Relaxed structures from a DFT study of V at the Σ7 (21-30)[0001] symmetric tilt grain boundary in hcp Ru

They can include metastable forms and reference structures, such as a clean host or a free molecule. Learned potentials proposed many of the starting structures, and made any amorphous part.

A periodic cell (Ru107V), relaxed in r2SCAN with the first 16 atoms held:
108
Lattice="4.2623 7.1544 0 -4.2623 7.1544 0 0 0 24.4834" pbc="T T T"
Ru 1.066 2.713 0.559
Ru -1.065 4.311 0.594
Ru 1.066 9.867 0.559
Ru -1.065 11.465 0.594
Ru -3.196 7.284 0.99
Ru 1.066 7.285 0.99
Ru -1.065 8.839 1.774
Ru 3.197 8.84 1.774
Ru 1.066 2.329 22.514
Ru 1.066 9.484 22.514
Ru -1.065 6.449 23.426
Ru 3.197 6.448 23.426
Ru 1.066 4.989 23.677
Ru 1.066 12.144 23.677
Ru -1.065 8.812 23.876
Ru 3.197 8.812 23.876
Ru 1.066 4.81 2.075
Ru 1.066 11.965 2.074
Ru -1.064 6.298 2.35
Ru 3.196 6.298 2.35
Ru 1.066 2.227 3.134
Ru 1.066 9.38 3.134
Ru -1.066 3.776 3.306
Ru -1.065 10.93 3.307
Ru -3.196 6.839 3.844
Ru 1.066 6.836 3.852
Ru -1.065 8.353 4.294
Ru 3.198 8.353 4.294
Ru 1.066 4.281 4.785
Ru 1.066 11.434 4.785
Ru -1.065 5.823 5.045
Ru 3.198 5.823 5.045
Ru -3.196 8.867 5.751
Ru 1.066 8.868 5.753
Ru -1.064 3.247 6.001
Ru -1.065 10.402 6.001
Ru -3.196 6.334 6.53
Ru 1.066 6.33 6.532
Ru -1.063 7.849 6.936
Ru 3.195 7.849 6.936
Ru 1.066 3.773 7.466
Ru 1.066 10.932 7.455
Ru -1.06 5.307 7.686
Ru -1.069 12.461 7.686
Ru -3.196 8.375 8.411
Ru 1.066 8.371 8.421
Ru -1.065 2.75 8.68
Ru -1.065 9.905 8.68
Ru -3.195 5.821 9.114
Ru 1.066 5.834 9.159
Ru -1.064 7.333 9.593
Ru 3.196 7.332 9.593
Ru 1.067 3.212 10.174
Ru 1.067 10.377 10.165
Ru -1.072 4.796 10.289
Ru -1.058 11.95 10.289
Ru 1.066 7.843 11.23
Ru -3.196 7.878 11.223
Ru -1.064 9.337 11.45
Ru -1.066 2.182 11.45
Ru -3.197 5.485 11.619
V 1.067 5.477 11.611
Ru 1.067 2.89 12.827
Ru -1.103 4.466 12.799
Ru 1.066 10.024 12.838
Ru -1.026 11.621 12.799
Ru -1.052 7.07 13.173
Ru 3.183 7.069 13.175
Ru 1.066 5.504 13.934
Ru -3.196 5.518 14.01
Ru -1.063 2.364 14.306
Ru -1.067 9.518 14.306
Ru -3.196 8.032 14.558
Ru 1.066 8.029 14.564
Ru -1.064 4.947 15.354
Ru -1.066 12.101 15.354
Ru 1.066 3.407 15.521
Ru 1.066 10.556 15.536
Ru -1.063 7.479 16.061
Ru 3.196 7.479 16.061
Ru -3.196 5.966 16.523
Ru 1.067 5.964 16.507
Ru -1.062 2.886 17.002
Ru -1.068 10.041 17.002
Ru -3.196 8.499 17.26
Ru 1.066 8.496 17.257
Ru -1.064 5.446 17.971
Ru 3.197 5.446 17.972
Ru 1.067 3.912 18.222
Ru 1.066 11.067 18.221
Ru -1.065 7.982 18.744
Ru 3.197 7.982 18.744
Ru 1.066 6.456 19.145
Ru -3.196 6.457 19.157
Ru -1.066 3.378 19.68
Ru -1.065 10.532 19.68
Ru 1.066 1.848 19.903
Ru 1.066 9.001 19.904
Ru -1.064 5.922 20.632
Ru 3.196 5.922 20.632
Ru 1.066 4.392 20.91
Ru 1.066 11.547 20.912
Ru -1.064 8.482 21.34
Ru 3.197 8.482 21.34
Ru -3.197 6.963 21.789
Ru 1.066 6.963 21.79
Ru -1.065 3.906 22.398
Ru -1.065 11.061 22.398

A periodic cell (Ru107V), relaxed in r2SCAN with the first 16 atoms held:
108
Lattice="4.2623 7.1544 0 -4.2623 7.1544 0 0 0 24.4834" pbc="T T T"
Ru 1.066 2.713 0.559
Ru -1.065 4.311 0.594
Ru 1.066 9.867 0.559
Ru -1.065 11.465 0.594
Ru -3.196 7.284 0.99
Ru 1.066 7.285 0.99
Ru -1.065 8.839 1.774
Ru 3.197 8.84 1.774
Ru 1.066 2.329 22.514
Ru 1.066 9.484 22.514
Ru -1.065 6.449 23.426
Ru 3.197 6.448 23.426
Ru 1.066 4.989 23.677
Ru 1.066 12.144 23.677
Ru -1.065 8.812 23.876
Ru 3.197 8.812 23.876
Ru 1.066 4.813 2.073
Ru 1.066 11.967 2.072
Ru -1.066 6.3 2.344
Ru 3.197 6.3 2.344
Ru 1.066 2.234 3.133
Ru 1.066 9.388 3.133
Ru -1.065 3.783 3.306
Ru -1.066 10.937 3.306
Ru -3.196 6.844 3.838
Ru 1.066 6.845 3.837
Ru -1.064 8.361 4.292
Ru 3.197 8.361 4.292
Ru 1.066 4.29 4.784
Ru 1.066 11.446 4.782
Ru -1.063 5.835 5.043
Ru 3.195 5.834 5.044
Ru -3.196 8.878 5.747
Ru 1.066 8.875 5.746
Ru -1.065 3.256 5.995
Ru -1.065 10.411 5.995
Ru -3.197 6.343 6.524
Ru 1.066 6.342 6.538
Ru -1.065 7.867 6.934
Ru 3.197 7.867 6.934
Ru 1.066 3.786 7.453
Ru 1.066 10.941 7.454
Ru -1.064 5.318 7.68
Ru -1.066 12.472 7.68
Ru -3.197 8.398 8.415
Ru 1.066 8.393 8.416
Ru -1.062 2.771 8.687
Ru -1.068 9.925 8.687
Ru -3.196 5.835 9.108
Ru 1.066 5.833 9.133
Ru -1.062 7.348 9.565
Ru 3.193 7.348 9.565
Ru 1.066 3.265 10.177
Ru 1.066 10.407 10.164
Ru -1.066 4.826 10.288
Ru -1.065 11.981 10.288
Ru -3.196 7.879 11.192
Ru 1.066 7.862 11.195
Ru -1.064 2.171 11.44
Ru -1.067 9.325 11.44
Ru -3.196 5.515 11.625
Ru 1.065 5.488 11.704
Ru 1.066 2.874 12.848
Ru -1.116 4.439 12.806
Ru 1.066 9.991 12.837
Ru -1.014 11.593 12.805
Ru -1.07 7.028 13.227
Ru 3.199 7.028 13.227
Ru -3.196 5.483 14.012
V 1.066 5.511 14.027
Ru -1.066 2.349 14.309
Ru -1.064 9.503 14.309
Ru -3.197 8.02 14.571
Ru 1.066 8.001 14.576
Ru -1.058 4.929 15.345
Ru -1.073 12.083 15.345
Ru 1.066 3.359 15.526
Ru 1.066 10.526 15.539
Ru -1.064 7.462 16.065
Ru 3.196 7.462 16.066
Ru -3.196 5.948 16.521
Ru 1.066 5.958 16.5
Ru -1.063 2.87 17.012
Ru -1.067 10.024 17.012
Ru -3.196 8.48 17.271
Ru 1.066 8.476 17.266
Ru -1.061 5.435 17.972
Ru 3.193 5.435 17.973
Ru 1.066 3.9 18.219
Ru 1.066 11.059 18.223
Ru -1.065 7.969 18.754
Ru 3.195 7.97 18.754
Ru 1.066 6.447 19.156
Ru -3.197 6.453 19.155
Ru -1.066 3.371 19.679
Ru -1.065 10.525 19.679
Ru 1.066 1.84 19.908
Ru 1.066 8.996 19.906
Ru -1.066 5.915 20.634
Ru 3.198 5.915 20.634
Ru 1.066 4.386 20.914
Ru 1.066 11.539 20.913
Ru -1.065 8.476 21.344
Ru 3.198 8.476 21.344
Ru -3.197 6.96 21.79
Ru 1.066 6.958 21.786
Ru -1.065 3.903 22.401
Ru -1.065 11.058 22.401

A periodic cell (Ru107V), relaxed in r2SCAN with the first 16 atoms held:
108
Lattice="4.2623 7.1544 0 -4.2623 7.1544 0 0 0 24.4834" pbc="T T T"
Ru 1.066 2.713 0.559
Ru -1.065 4.311 0.594
Ru 1.066 9.867 0.559
Ru -1.065 11.465 0.594
Ru -3.196 7.284 0.99
Ru 1.066 7.285 0.99
Ru -1.065 8.839 1.774
Ru 3.197 8.84 1.774
Ru 1.066 2.329 22.514
Ru 1.066 9.484 22.514
Ru -1.065 6.449 23.426
Ru 3.197 6.448 23.426
Ru 1.066 4.989 23.677
Ru 1.066 12.144 23.677
Ru -1.065 8.812 23.876
Ru 3.197 8.812 23.876
Ru 1.066 4.811 2.071
Ru 1.066 11.966 2.07
Ru -1.065 6.298 2.341
Ru 3.196 6.298 2.341
Ru 1.066 2.227 3.134
Ru 1.066 9.381 3.131
Ru -1.066 3.777 3.303
Ru -1.065 10.931 3.303
Ru -3.196 6.839 3.832
Ru 1.067 6.838 3.838
Ru -1.063 8.353 4.289
Ru 3.196 8.354 4.289
Ru 1.066 4.283 4.776
Ru 1.066 11.436 4.778
Ru -1.065 5.825 5.037
Ru 3.198 5.825 5.037
Ru -3.196 8.867 5.739
Ru 1.066 8.866 5.746
Ru -1.065 3.247 5.992
Ru -1.065 10.401 5.992
Ru -3.197 6.334 6.52
Ru 1.066 6.333 6.521
Ru -1.064 7.849 6.933
Ru 3.196 7.849 6.933
Ru 1.066 3.776 7.449
Ru 1.066 10.93 7.45
Ru -1.065 5.306 7.668
Ru -1.065 12.461 7.669
Ru -3.196 8.38 8.41
Ru 1.066 8.384 8.422
Ru -1.064 2.747 8.682
Ru -1.066 9.901 8.682
Ru -3.196 5.824 9.094
Ru 1.066 5.816 9.105
Ru -1.076 7.343 9.604
Ru 3.207 7.343 9.604
Ru 1.066 3.239 10.154
Ru 1.066 10.389 10.158
Ru -1.066 4.799 10.267
Ru -1.065 11.953 10.267
V -3.196 7.916 11.176
Ru 1.067 7.908 11.222
Ru -1.051 2.183 11.455
Ru -1.08 9.337 11.456
Ru 1.066 5.513 11.618
Ru -3.197 5.585 11.605
Ru -1.078 4.493 12.798
Ru 1.066 10.037 12.844
Ru -1.053 11.647 12.798
Ru 1.067 2.933 12.858
Ru -1.065 7.063 13.198
Ru 3.196 7.063 13.198
Ru -3.196 5.51 14.006
Ru 1.066 5.498 14.01
Ru -1.062 2.378 14.3
Ru -1.068 9.532 14.301
Ru -3.197 8.048 14.556
Ru 1.065 8.045 14.564
Ru -1.067 4.944 15.371
Ru -1.063 12.099 15.371
Ru 1.066 3.398 15.549
Ru 1.066 10.557 15.54
Ru -1.065 7.488 16.059
Ru 3.198 7.488 16.059
Ru -3.196 5.97 16.525
Ru 1.066 5.971 16.524
Ru -1.066 2.885 17.015
Ru -1.064 10.039 17.015
Ru -3.196 8.496 17.27
Ru 1.066 8.495 17.268
Ru -1.065 5.451 17.979
Ru 3.197 5.451 17.979
Ru 1.066 3.917 18.229
Ru 1.066 11.071 18.228
Ru -1.065 7.982 18.752
Ru 3.197 7.982 18.752
Ru -3.196 6.458 19.164
Ru 1.066 6.458 19.164
Ru -1.066 3.381 19.683
Ru -1.065 10.535 19.684
Ru 1.066 1.849 19.907
Ru 1.066 9.004 19.907
Ru -1.065 5.923 20.641
Ru 3.197 5.923 20.641
Ru 1.066 4.393 20.917
Ru 1.066 11.548 20.917
Ru -1.065 8.484 21.343
Ru 3.197 8.484 21.343
Ru -3.196 6.965 21.794
Ru 1.066 6.965 21.794
Ru -1.065 3.906 22.401
Ru -1.065 11.06 22.401

A periodic cell (Ru107V), relaxed in r2SCAN with the first 16 atoms held:
108
Lattice="4.2623 7.1544 0 -4.2623 7.1544 0 0 0 24.4834" pbc="T T T"
Ru 1.066 2.713 0.559
Ru -1.065 4.311 0.594
Ru 1.066 9.867 0.559
Ru -1.065 11.465 0.594
Ru -3.196 7.284 0.99
Ru 1.066 7.285 0.99
Ru -1.065 8.839 1.774
Ru 3.197 8.84 1.774
Ru 1.066 2.329 22.514
Ru 1.066 9.484 22.514
Ru -1.065 6.449 23.426
Ru 3.197 6.448 23.426
Ru 1.066 4.989 23.677
Ru 1.066 12.144 23.677
Ru -1.065 8.812 23.876
Ru 3.197 8.812 23.876
Ru 1.066 4.815 2.07
Ru 1.066 11.969 2.07
Ru -1.065 6.302 2.34
Ru 3.197 6.302 2.34
Ru 1.066 2.238 3.129
Ru 1.066 9.392 3.129
Ru -1.065 3.785 3.303
Ru -1.066 10.94 3.302
Ru -3.196 6.849 3.833
Ru 1.066 6.849 3.833
Ru -1.065 8.367 4.29
Ru 3.198 8.367 4.289
Ru 1.066 4.296 4.777
Ru 1.066 11.451 4.777
Ru -1.065 5.839 5.036
Ru 3.197 5.839 5.036
Ru -3.197 8.883 5.744
Ru 1.066 8.884 5.743
Ru -1.065 3.264 5.991
Ru -1.065 10.418 5.991
Ru -3.197 6.35 6.518
Ru 1.065 6.35 6.519
Ru -1.065 7.873 6.927
Ru 3.197 7.873 6.927
Ru 1.065 3.797 7.447
Ru 1.065 10.951 7.446
Ru -1.066 5.327 7.674
Ru -1.065 12.481 7.673
Ru -3.197 8.406 8.401
Ru 1.066 8.405 8.404
Ru -1.066 2.779 8.677
Ru -1.065 9.933 8.677
Ru -3.196 5.846 9.109
Ru 1.066 5.846 9.108
Ru -1.068 7.363 9.562
Ru 3.198 7.363 9.563
Ru 1.066 3.263 10.158
Ru 1.066 10.425 10.163
Ru -1.065 4.835 10.277
Ru -1.067 11.989 10.277
Ru -3.196 7.885 11.202
Ru 1.066 7.882 11.18
Ru -1.061 2.189 11.443
Ru -1.07 9.343 11.443
Ru -3.197 5.513 11.637
Ru 1.065 5.513 11.637
Ru 1.066 2.885 12.834
Ru -1.075 4.464 12.81
Ru 1.066 10.016 12.827
Ru -1.056 11.618 12.809
Ru -1.057 7.048 13.208
Ru 3.188 7.048 13.208
Ru -3.197 5.503 14.03
Ru 1.066 5.479 14.02
Ru -1.069 2.347 14.303
Ru -1.061 9.501 14.303
V -3.197 8.008 14.523
Ru 1.065 8.024 14.561
Ru -1.064 4.92 15.377
Ru -1.067 12.075 15.377
Ru 1.066 3.357 15.549
Ru 1.066 10.528 15.556
Ru -1.078 7.474 16.048
Ru 3.209 7.474 16.048
Ru 1.066 5.941 16.526
Ru -3.196 5.952 16.531
Ru -1.063 2.86 17.011
Ru -1.068 10.014 17.011
Ru -3.196 8.484 17.282
Ru 1.066 8.477 17.27
Ru -1.066 5.434 17.983
Ru 3.198 5.434 17.983
Ru 1.066 3.898 18.227
Ru 1.066 11.055 18.227
Ru -1.067 7.964 18.755
Ru 3.198 7.964 18.755
Ru -3.196 6.444 19.166
Ru 1.066 6.447 19.163
Ru -1.066 3.37 19.684
Ru -1.065 10.524 19.685
Ru 1.066 1.838 19.912
Ru 1.066 8.993 19.907
Ru -1.065 5.914 20.642
Ru 3.196 5.914 20.642
Ru 1.066 4.386 20.92
Ru 1.066 11.54 20.919
Ru -1.064 8.476 21.346
Ru 3.197 8.476 21.346
Ru -3.196 6.959 21.797
Ru 1.066 6.959 21.793
Ru -1.065 3.9 22.402
Ru -1.064 11.055 22.402

A periodic cell (Ru107V), relaxed in r2SCAN with the first 16 atoms held:
108
Lattice="4.2623 7.1544 0 -4.2623 7.1544 0 0 0 24.4834" pbc="T T T"
Ru 1.066 2.713 0.559
Ru -1.065 4.311 0.594
Ru 1.066 9.867 0.559
Ru -1.065 11.465 0.594
Ru -3.196 7.284 0.99
Ru 1.066 7.285 0.99
Ru -1.065 8.839 1.774
Ru 3.197 8.84 1.774
Ru 1.066 2.329 22.514
Ru 1.066 9.484 22.514
Ru -1.065 6.449 23.426
Ru 3.197 6.448 23.426
Ru 1.066 4.989 23.677
Ru 1.066 12.144 23.677
Ru -1.065 8.812 23.876
Ru 3.197 8.812 23.876
Ru 1.067 4.814 2.071
Ru 1.066 11.968 2.072
Ru -1.065 6.301 2.343
Ru 3.197 6.301 2.341
Ru 1.066 2.237 3.132
Ru 1.066 9.391 3.132
Ru -1.066 3.785 3.305
Ru -1.065 10.939 3.305
Ru -3.197 6.847 3.838
Ru 1.068 6.847 3.838
Ru -1.065 8.365 4.292
Ru 3.197 8.365 4.291
Ru 1.066 4.295 4.78
Ru 1.067 11.45 4.781
Ru -1.065 5.838 5.04
Ru 3.197 5.838 5.048
Ru -3.197 8.882 5.745
Ru 1.066 8.883 5.745
Ru -1.065 3.263 5.994
Ru -1.065 10.416 5.993
Ru -3.196 6.351 6.526
Ru 1.064 6.35 6.526
Ru -1.065 7.873 6.932
Ru 3.197 7.873 6.932
Ru 1.068 3.796 7.451
Ru 1.063 10.95 7.451
Ru -1.065 5.326 7.679
Ru -1.065 12.478 7.681
Ru -3.197 8.404 8.409
Ru 1.066 8.404 8.409
Ru -1.065 2.775 8.684
Ru -1.065 9.933 8.691
Ru -3.205 5.842 9.115
Ru 1.076 5.842 9.115
Ru -1.066 7.36 9.569
Ru 3.197 7.371 9.569
Ru 1.069 3.279 10.167
Ru 1.063 10.434 10.168
Ru -1.066 4.829 10.27
Ru -1.065 11.984 10.329
Ru -3.203 7.895 11.187
Ru 1.073 7.895 11.187
Ru -1.065 2.211 11.423
Ru -1.066 9.35 11.417
Ru -3.177 5.51 11.639
Ru 1.046 5.51 11.64
Ru 1.073 2.89 12.839
Ru -1.066 4.475 12.809
Ru 1.06 10.043 12.839
V -1.066 11.615 12.814
Ru 3.197 7.052 13.127
Ru -1.065 7.072 13.16
Ru -3.176 5.488 14.014
Ru 1.045 5.488 14.014
Ru -1.065 2.344 14.315
Ru -1.065 9.506 14.323
Ru -3.201 8.015 14.553
Ru 1.07 8.015 14.552
Ru -1.065 12.072 15.328
Ru -1.065 4.909 15.386
Ru 1.069 3.381 15.535
Ru 1.063 10.536 15.535
Ru -1.065 7.464 16.058
Ru 3.197 7.467 16.061
Ru -3.202 5.945 16.527
Ru 1.072 5.945 16.527
Ru -1.065 2.864 17.01
Ru -1.065 10.023 17.003
Ru -3.196 8.476 17.266
Ru 1.066 8.477 17.266
Ru -1.065 5.436 17.978
Ru 3.197 5.433 17.978
Ru 1.068 3.9 18.227
Ru 1.064 11.054 18.227
Ru -1.066 7.967 18.75
Ru 3.197 7.967 18.748
Ru -3.195 6.446 19.159
Ru 1.064 6.446 19.159
Ru -1.065 3.367 19.683
Ru -1.065 10.521 19.686
Ru 1.066 1.835 19.907
Ru 1.066 8.99 19.907
Ru -1.065 5.914 20.638
Ru 3.197 5.912 20.628
Ru 1.065 4.386 20.913
Ru 1.067 11.54 20.913
Ru -1.065 8.474 21.344
Ru 3.198 8.475 21.344
Ru -3.199 6.958 21.791
Ru 1.068 6.958 21.791
Ru -1.065 3.903 22.399
Ru -1.065 11.059 22.398

A periodic cell (Ru107V, net moment 0.7 μB), relaxed in r2SCAN with the first 16 atoms held:
108
Lattice="4.2623 7.1544 0 -4.2623 7.1544 0 0 0 24.4834" pbc="T T T"
Ru 1.066 2.713 0.559
Ru -1.065 4.311 0.594
Ru 1.066 9.867 0.559
Ru -1.065 11.465 0.594
Ru -3.196 7.284 0.99
Ru 1.066 7.285 0.99
Ru -1.065 8.839 1.774
Ru 3.197 8.84 1.774
Ru 1.066 2.329 22.514
Ru 1.066 9.484 22.514
Ru -1.065 6.449 23.426
Ru 3.197 6.448 23.426
Ru 1.066 4.989 23.677
Ru 1.066 12.144 23.677
Ru -1.065 8.812 23.876
Ru 3.197 8.812 23.876
Ru 1.066 4.815 2.069
Ru 1.066 11.969 2.069
Ru -1.065 6.302 2.339
Ru 3.197 6.302 2.34
Ru 1.066 2.238 3.129
Ru 1.066 9.392 3.129
Ru -1.065 3.786 3.302
Ru -1.065 10.94 3.302
Ru -3.196 6.85 3.832
Ru 1.066 6.85 3.832
Ru -1.065 8.368 4.288
Ru 3.198 8.367 4.288
Ru 1.066 4.297 4.775
Ru 1.066 11.452 4.776
Ru -1.065 5.84 5.033
Ru 3.198 5.84 5.034
Ru -3.196 8.886 5.739
Ru 1.067 8.886 5.739
Ru -1.065 3.266 5.987
Ru -1.065 10.42 5.989
Ru -3.197 6.352 6.517
Ru 1.066 6.352 6.517
Ru -1.065 7.877 6.923
Ru 3.197 7.876 6.922
Ru 1.066 3.797 7.445
Ru 1.066 10.951 7.445
Ru -1.065 5.331 7.671
Ru -1.065 12.482 7.673
Ru -3.198 8.407 8.402
Ru 1.067 8.408 8.402
Ru -1.065 2.779 8.677
Ru -1.065 9.936 8.675
Ru -3.199 5.849 9.106
Ru 1.07 5.849 9.106
Ru -1.065 7.36 9.549
Ru 3.197 7.366 9.557
Ru 1.073 3.273 10.155
Ru 1.06 10.428 10.155
Ru -1.065 4.836 10.269
Ru -1.066 11.995 10.286
Ru -3.186 7.882 11.173
Ru 1.057 7.883 11.173
Ru -1.065 2.191 11.419
Ru -1.065 9.357 11.433
Ru -3.193 5.512 11.635
Ru 1.062 5.512 11.635
Ru 1.066 2.859 12.836
Ru -1.065 4.449 12.799
Ru 1.067 10.013 12.836
Ru -1.065 11.646 12.822
V 3.198 7.102 13.044
Ru -1.065 7.034 13.221
Ru -3.177 5.481 14.02
Ru 1.048 5.481 14.02
Ru -1.065 2.31 14.291
Ru -1.064 9.5 14.304
Ru -3.197 7.993 14.563
Ru 1.066 7.993 14.563
Ru -1.065 4.916 15.379
Ru -1.065 12.079 15.378
Ru 1.067 3.366 15.542
Ru 1.065 10.52 15.542
Ru -1.065 7.458 16.072
Ru 3.197 7.45 16.107
Ru -3.195 5.947 16.532
Ru 1.066 5.947 16.532
Ru -1.065 2.859 17.014
Ru -1.065 10.022 17.015
Ru -3.194 8.478 17.274
Ru 1.065 8.478 17.275
Ru -1.065 5.432 17.984
Ru 3.197 5.429 17.987
Ru 1.066 3.896 18.231
Ru 1.067 11.05 18.231
Ru -1.065 7.965 18.758
Ru 3.197 7.966 18.755
Ru -3.194 6.443 19.168
Ru 1.064 6.443 19.168
Ru -1.065 3.366 19.687
Ru -1.065 10.519 19.687
Ru 1.066 1.835 19.911
Ru 1.066 8.989 19.911
Ru -1.065 5.913 20.644
Ru 3.197 5.913 20.646
Ru 1.066 4.385 20.917
Ru 1.066 11.539 20.918
Ru -1.064 8.475 21.347
Ru 3.197 8.474 21.347
Ru -3.196 6.958 21.797
Ru 1.066 6.958 21.797
Ru -1.065 3.902 22.401
Ru -1.065 11.056 22.402

A slab (Ru107V, net moment 5.1 μB), relaxed in r2SCAN with the first 16 atoms held:
108
Lattice="4.2623 7.1544 0 -4.2623 7.1544 0 0 0 36.46" pbc="T T F"
Ru 1.067 2.347 16.278
Ru 1.067 9.502 16.278
Ru -1.064 6.462 17.182
Ru 3.198 6.462 17.182
Ru 1.067 4.999 17.436
Ru 1.067 12.153 17.436
Ru -1.064 8.826 17.639
Ru 3.198 8.826 17.639
Ru 1.067 2.718 18.807
Ru -1.064 4.32 18.838
Ru 1.067 9.873 18.807
Ru -1.064 11.473 18.838
Ru -3.195 7.293 19.244
Ru 1.067 7.293 19.244
Ru -1.064 8.841 20.022
Ru 3.198 8.842 20.022
Ru -1.028 4.437 6.492
Ru -1.1 11.592 6.492
Ru 1.067 2.994 6.763
Ru 1.067 10.054 6.764
Ru -1.069 6.932 7.319
Ru 3.203 6.932 7.319
Ru -3.196 5.436 7.586
V 1.067 5.419 7.645
Ru -1.068 2.343 8.147
Ru -1.06 9.497 8.147
Ru -3.195 8.008 8.418
Ru 1.067 7.994 8.423
Ru -1.048 4.937 9.015
Ru -1.081 12.091 9.015
Ru 1.067 3.393 9.313
Ru 1.067 10.555 9.302
Ru -1.066 7.47 9.891
Ru 3.2 7.47 9.891
Ru -3.195 5.949 10.22
Ru 1.067 5.959 10.226
Ru -1.063 2.876 10.803
Ru -1.066 10.03 10.803
Ru -3.195 8.487 11.069
Ru 1.067 8.496 11.068
Ru -1.059 5.436 11.723
Ru 3.193 5.436 11.723
Ru 1.067 3.908 11.993
Ru 1.067 11.069 11.988
Ru -1.063 7.977 12.54
Ru 3.197 7.978 12.54
Ru -3.195 6.458 12.903
Ru 1.067 6.457 12.918
Ru -1.065 3.388 13.449
Ru -1.063 10.542 13.449
Ru 1.067 1.851 13.682
Ru 1.067 9.009 13.682
Ru -1.067 5.927 14.391
Ru 3.2 5.927 14.391
Ru 1.067 4.402 14.686
Ru 1.067 11.556 14.684
Ru -1.065 8.487 15.117
Ru 3.199 8.487 15.117
Ru 1.067 6.969 15.547
Ru -3.195 6.971 15.551
Ru -1.065 3.915 16.169
Ru -1.064 11.07 16.169
Ru 1.067 4.814 20.317
Ru 1.067 11.969 20.317
Ru -1.064 6.302 20.596
Ru 3.198 6.302 20.596
Ru 1.067 2.236 21.374
Ru 1.067 9.39 21.374
Ru -1.064 3.785 21.547
Ru -1.064 10.939 21.547
Ru -3.195 6.845 22.092
Ru 1.067 6.845 22.091
Ru -1.064 8.363 22.531
Ru 3.198 8.363 22.53
Ru 1.067 4.296 23.026
Ru 1.067 11.45 23.026
Ru -1.064 5.835 23.305
Ru 3.198 5.835 23.304
Ru -3.196 8.877 23.977
Ru 1.067 8.877 23.977
Ru -1.064 3.266 24.227
Ru -1.064 10.42 24.227
Ru -3.196 6.339 24.78
Ru 1.067 6.339 24.78
Ru -1.064 7.86 25.15
Ru 3.198 7.86 25.15
Ru 1.067 3.784 25.695
Ru 1.067 10.938 25.695
Ru -1.064 5.31 25.962
Ru -1.064 12.464 25.961
Ru -3.195 8.409 26.614
Ru 1.067 8.409 26.614
Ru -1.064 2.785 26.908
Ru -1.064 9.94 26.909
Ru -3.195 5.826 27.438
Ru 1.067 5.826 27.438
Ru -1.064 7.34 27.795
Ru 3.198 7.34 27.794
Ru 1.067 3.287 28.35
Ru 1.067 10.441 28.35
Ru -1.064 4.813 28.642
Ru -1.064 11.968 28.643
Ru -3.196 7.732 29.193
Ru 1.067 7.732 29.193
Ru -1.064 2.219 29.443
Ru -1.064 9.374 29.444
Ru -3.195 5.501 29.959
Ru 1.066 5.501 29.959

A slab (Ru107V, net moment 5.1 μB), relaxed in r2SCAN with the first 16 atoms held:
108
Lattice="4.2623 7.1544 0 -4.2623 7.1544 0 0 0 36.46" pbc="T T F"
Ru 1.067 2.347 16.278
Ru 1.067 9.502 16.278
Ru -1.064 6.462 17.182
Ru 3.198 6.462 17.182
Ru 1.067 4.999 17.436
Ru 1.067 12.153 17.436
Ru -1.064 8.826 17.639
Ru 3.198 8.826 17.639
Ru 1.067 2.718 18.807
Ru -1.064 4.32 18.838
Ru 1.067 9.873 18.807
Ru -1.064 11.473 18.838
Ru -3.195 7.293 19.244
Ru 1.067 7.293 19.244
Ru -1.064 8.841 20.022
Ru 3.198 8.842 20.022
Ru -1.064 4.439 6.502
Ru -1.064 11.576 6.557
Ru 1.041 2.883 6.768
Ru 1.093 10.037 6.768
Ru -1.064 6.938 7.329
Ru 3.198 6.904 7.356
Ru -3.205 5.436 7.591
Ru 1.076 5.436 7.591
Ru -1.064 2.337 8.149
Ru -1.064 9.51 8.123
Ru -3.193 8.003 8.438
Ru 1.064 8.004 8.438
Ru -1.064 4.934 9.032
V -1.064 12.086 9.021
Ru 1.073 3.418 9.303
Ru 1.061 10.573 9.303
Ru -1.064 7.471 9.896
Ru 3.198 7.466 9.891
Ru -3.202 5.946 10.216
Ru 1.073 5.946 10.216
Ru -1.064 2.88 10.807
Ru -1.064 10.037 10.8
Ru -3.194 8.492 11.069
Ru 1.065 8.492 11.069
Ru -1.064 5.429 11.723
Ru 3.198 5.431 11.723
Ru 1.069 3.91 11.989
Ru 1.064 11.064 11.989
Ru -1.064 7.977 12.537
Ru 3.198 7.977 12.541
Ru -3.196 6.454 12.908
Ru 1.068 6.454 12.908
Ru -1.064 3.387 13.45
Ru -1.064 10.537 13.449
Ru 1.067 1.851 13.682
Ru 1.067 9.005 13.682
Ru -1.064 5.928 14.389
Ru 3.198 5.929 14.386
Ru 1.067 4.403 14.684
Ru 1.067 11.557 14.684
Ru -1.064 8.485 15.117
Ru 3.198 8.489 15.117
Ru -3.196 6.969 15.55
Ru 1.068 6.969 15.551
Ru -1.064 3.915 16.169
Ru -1.064 11.07 16.169
Ru 1.067 4.814 20.317
Ru 1.067 11.969 20.317
Ru -1.064 6.302 20.596
Ru 3.198 6.302 20.596
Ru 1.067 2.236 21.374
Ru 1.067 9.39 21.374
Ru -1.064 3.785 21.547
Ru -1.064 10.939 21.547
Ru -3.195 6.845 22.092
Ru 1.067 6.845 22.091
Ru -1.064 8.362 22.531
Ru 3.198 8.362 22.531
Ru 1.067 4.296 23.026
Ru 1.067 11.45 23.026
Ru -1.064 5.835 23.305
Ru 3.198 5.835 23.305
Ru -3.195 8.877 23.977
Ru 1.067 8.877 23.977
Ru -1.064 3.266 24.227
Ru -1.064 10.42 24.227
Ru -3.195 6.338 24.78
Ru 1.067 6.338 24.78
Ru -1.064 7.86 25.15
Ru 3.198 7.86 25.15
Ru 1.067 3.784 25.695
Ru 1.067 10.938 25.695
Ru -1.064 5.309 25.962
Ru -1.064 12.463 25.962
Ru -3.195 8.409 26.614
Ru 1.067 8.409 26.614
Ru -1.064 2.785 26.909
Ru -1.064 9.939 26.909
Ru -3.195 5.826 27.438
Ru 1.067 5.826 27.438
Ru -1.064 7.34 27.795
Ru 3.198 7.34 27.795
Ru 1.067 3.287 28.35
Ru 1.067 10.441 28.35
Ru -1.064 4.813 28.643
Ru -1.064 11.967 28.643
Ru -3.195 7.732 29.194
Ru 1.067 7.732 29.194
Ru -1.064 2.22 29.444
Ru -1.064 9.374 29.444
Ru -3.195 5.501 29.958
Ru 1.067 5.501 29.959
